Calculated properties

GGA-PBEsol run on tetragonal silver mercury aluminum sulfide AgHg₂AlS₄ in I-42m, No. 121 finished: bulk elastic modulus = 66 GPa
r²SCAN run on tetragonal Nb-Cu-Ag compound Nb₈Cu₃Ag in I4mm, No. 107 finished: bulk elastic modulus = 170 GPa
GGA-PBEsol run on hexagonal zirconium tantalum phosphide ZrTaP in P-62m, No. 189 finished: bulk elastic modulus = 195 GPa
GGA-PBEsol run on rhombohedral mercury gallium bismuth selenide HgGa₄Bi₄Se in R3m, No. 160 finished: bulk elastic modulus = 42 GPa
HSE run on Rb4Pd2SeS3 in Cm finished: bulk elastic modulus = 32 GPa
GFN1-xTB (tight binding) run on orthorhombic Ga₄PAs₂Sb in Amm2, No. 38 finished: bulk elastic modulus = 59 GPa
r²SCAN run on orthorhombic scandium telluride Sc₃Te in Cmcm, No. 63 finished: bulk elastic modulus = 69 GPa
r²SCAN run on rhombohedral indium aluminum phosphide InAl₆P₇ in R3m, No. 160 finished: bulk elastic modulus = 87 GPa